Computed values

1. nitrogen substituting for oxygen together with added fluorine near the amorphous HfO₂/amorphous In₂O₃ interface, 2.3 Å into the amorphous In2O3 from interface 1: TASK (remark: one site in one model; the glass itself may hold the carrier; includes a wider rearrangement of the stack; an unsure charge correction; the same calculation in HSE06 missed its lab check) transition level above valence band of amorphous In2O3 (+6/+4) 0.25 eV